RPBE//rev-vdW-DF2 gives CH3CH(CH3)CHC(CH3)CH3 adsorbed on Ru(10-15) (remark: the same calculation in rev-vdW-DF2 missed its lab check) an adsorption energy E_ads (negative = bound) of -0.34 eV and an E_f (vs. CH₄(g), H₂(g)) of 5.64 eV.
DFT-r2SCAN gives an In atom (bonded to 6 O; 2.82 Å from the defect) at interstitial H (charge -1; as a hydroxyl; nearest metals Zn at 2.4 Å, Zn at 2.5 Å, Ga at 2.5 Å, Ga at 2.5 Å and In at 2.8 Å) in amorphous-phase InGaZnO₄ (remark: not checked against measurements; a learned potential made the glass; metals trap two of the electrons, and in HSE06 such forms are almost never as stable as charge +1; without the cell's charged background, about 0.2 eV higher per unit of positive charge; with the core hole its sign may differ) an In 1s binding energy shift in the initial-state approximation, relative to the In mean in the pristine film of -0.09 eV and an initial-state In 1s core-level shift (CLS) from the same atom's binding energy in the pristine structure of -0.07 eV.
r²SCAN ΔSCF on r²SCAN+rVV10 geometries predicts that a surface O atom (bonded to Si, and to Hf of the adsorbate; 0.6 Å below the adsorbate-free surface's top heavy atom; one of 2 alike) beside the adsorbed product of the step O-H* + O-Hf(NEt2)3* → (O)2Hf(NEt2)2* + HNEt2 (earlier: Hf(NEt2)4 binds at O-H and loses NEt2 as HNEt2) on amorphous SiO₂ surface with OH at an areal density of 4.1 nm⁻² (θ = 0.69 nm⁻²) (remark: its lab check passed, but had no case like this; one small patch, and a learned potential made the glass; the surface is metastable, as it has a lower form; the product may have lower forms) has an O 1s binding energy (referenced to the vacuum level of the adsorbate-free surface, calibrated to one measured line) of 536.48 eV, a XPS chemical shift of O 1s from the substrate component of -1.72 eV, an initial-state contribution to the O 1s core-level shift relative to the substrate peak of -1.18 eV and a core-hole screening contribution to the O 1s BE shift relative to the substrate signal of -0.54 eV.
optB86b-vdW on r²SCAN geometries predicts that Niᵢ migration in MoSi₂ (No. 139) (remark: not checked against measurements) has a barrier to migration parallel to the (001) plane of 3.48 eV and an upper-bound activation energy for migration in three dimensions of 3.71 eV.
optB88-vdW on rev-vdW-DF2 geometries predicts that an ordered monolayer of the alkene C14H25F3 (Si-H* + R-CH=CH2 → Si-CH2CH2R*, R = 12,12,12-trifluorododecyl) on Si(100)-(2×1), with one H on each dimer atom (3.38 molecules per nm², 2 per cell) (remark: not checked against measurements) has a ΔE_rxn per molecule (vs uncoated surface + gas, negative if favourable) of -2.81 eV.
DFT-r2SCAN predicts that the N-Mg pair (N_O–Mg_Hf) in monoclinic HfO₂ (No. 14) (charge +2, at a 3-fold site of O, C1 symmetry, local vibrational mode: the highest of 2, mainly a stretch of O-N) (remark: its lab check passed, but had no case like this) has a harmonic wavenumber shift Δν for ¹⁵N-for-¹⁴N substitution at the defect's nitrogen atom of -20.7 1/cm and a harmonic isotopic shift on replacing ¹⁶O with ¹⁸O at a site 1.32 Å from the defect's N of -25.1 1/cm.
r²SCAN+rVV10//rev-vdW-DF2 predicts that ring-closed CCHCHCHCH adsorbed on the aluminum-terminated (100) face of RuAl (remark: the same calculation in rev-vdW-DF2 missed its lab check) has an E_f (vs. CH₄(g), H₂(g)) of 6.23 eV.
scalar-relativistic PBE0 predicts that the Se–Ba pair (neutral atoms, isolated) (lowest-lying state found, measured from the free-atom dissociation limit) (remark: not checked against measurements) has an E_int at R = 2.2 Å of -2.133 eV and an E_int at R = 2.4 Å of -3.692 eV.
HSE06 on r²SCAN geometries gives a Zn atom (bonded to 4 O; 3.60 Å from the defect) at an O vacancy holding one H (charge +1; as H on metal; the missing O was bonded to 3 In and 1 Zn; nearest metals Zn at 1.9 Å, In at 2.2 Å, In at 2.4 Å, In at 2.6 Å and In at 3.5 Å) in amorphous In-Ga-Zn oxide (In:Ga:Zn = 2:1:1) (remark: such values missed their lab check; a learned potential made the glass) a zinc-67 quadrupolar coupling C_Q of 24.6 MHz.
harmonic transition-state theory on r²SCAN+rVV10//rev-vdW-DF2 gives the reaction CH3C(CH)N* → CH3CN* + CH* on Ni(111) (remark: the same calculation in rev-vdW-DF2 missed its lab check on barriers) a base-10 logarithm of the forward reaction rate constant in s⁻¹ at 200 °C of 1.7, a base-10 logarithm of the forward reaction rate constant in s⁻¹ at 300 °C of 3.7, a base-10 logarithm of the forward reaction rate constant in s⁻¹ at 400 °C of 5.2 and a common logarithm of the rate constant of the back reaction in s⁻¹ per site, at 300 °C and unit coverages of 2.9.
r²SCAN+rVV10 gives a surface Ag atom (bonded to 9 Ag; level with the surface's top heavy atom; one of 16 alike) of clean Ag(111) surface a lower end of the Ag–Ag bond-length range of 2.87 Å and an Ag-Ag bond length (max) of 2.88 Å.
CCSD(T)//ωB97X-D3(BJ) gives the gas-phase ion-pair formation e⁻ + CrCl3 → CrCl2⁺ + Cl⁻ + e⁻ (remark: not checked against measurements; some of this molecule's thresholds have a large triples correction) a thermochemical threshold E_th(0 K) of 9.06 eV.